| Crystal | Case | Method | Remark | Result |
|---|---|---|---|---|
| amorphous SiO2 film surface with an areal OH density of 4.1/nm² | MoCl5 adsorbed on a full inhibitor layer of pinacolborane (bound by HBpin + H* → BC6H12O2* + H2; 2.8 per nm²), 1.45 nm² cell | transition-state theory on rev-vdW-DF2//r²SCAN+rVV10 | not checked against measurements; one patch of a glass that a learned potential made; the reference layer relaxed to a lower form; the slab has a lower form; with estimated vibrations | common logarithm of k_des in s⁻¹ for the molecularly adsorbed species leaving intact at 250 °C 12.3 |
| bare W(110) surface | (cyclopentadienyl)tris(dimethylamido)hafnium adsorbed on a full inhibitor layer of methanethiol (bound by MeSH → CH3S* + ½ H2; 8.1 per nm²), less one molecule per cell,, 1.48 nm² cell | transition-state theory on r²SCAN+rVV10 | not checked against measurements; the reference layer relaxed to a lower form; with estimated vibrations | common logarithm of k_des in s⁻¹ for the molecularly adsorbed species leaving intact at 150 °C 11.7 |
| H-passivated Si(100)-2×1 with each dimer atom bonded to one H | Si3H8 adsorbed, 1.18 nm² cell | transition-state theory on optB88-vdW//r²SCAN+rVV10 | not checked against measurements | common logarithm of k_des in s⁻¹ for the molecularly adsorbed species leaving intact at 150 °C 11.2; common logarithm of k_des in s⁻¹ for the molecularly adsorbed species leaving intact at 250 °C 12.3; common logarithm of k_des in s⁻¹ for the molecularly adsorbed species leaving intact at 350 °C 13.0 |
| bare TiN(100) surface | dicarbonyl(methylcyclopentadienyl)(nitrosyl)molybdenum adsorbed on a full inhibitor layer of acetic acid (bound by AcOH → C2H3O2* + ½ H2; 5.6 per nm²), 1.78 nm² cell | transition-state theory on optB88-vdW//r²SCAN+rVV10 | not checked against measurements; with estimated vibrations | common logarithm of k_des in s⁻¹ for the molecularly adsorbed species leaving intact at 150 °C 12.0 |
| amorphous HfO2 film surface with an areal OH density of 6.7/nm² | bis(cyclopentadienyl)dimethylhafnium adsorbed on a full inhibitor layer of bis(dimethylamino)dimethylsilane (bound by SiMe2(NMe2)2 + H* → SiC4H12N* + C2H7N; 1.7 per nm²), 1.19 nm² cell | transition-state theory on rev-vdW-DF2//r²SCAN+rVV10 | not checked against measurements; one patch of a glass that a learned potential made; with estimated vibrations | common logarithm of k_des in s⁻¹ for the molecularly adsorbed species leaving intact at 150 °C 12.9 |
| bare Cu(111) | bis(cyclopentadienyl)ruthenium adsorbed on a full inhibitor layer of butylphosphonic acid (bound by BuPO3H2 → PC4H10O3* + ½ H2; 5.4 per nm²), less one molecule per cell,, 1.48 nm² cell | transition-state theory on rev-vdW-DF2//r²SCAN+rVV10 | not checked against measurements; the reference layer relaxed to a lower form; with estimated vibrations | common logarithm of k_des in s⁻¹ for the molecularly adsorbed species leaving intact at 150 °C 12.6 |